RuMo7P16O56 [No. 2] by r2SCAN+U (remark: the magnetic order is undecided) => largest local moment 1.15 μB, magnetic polarization J 0.09 T, energy gain of the FM state over the most stable alternative spin configuration -1 meV per magnetic atom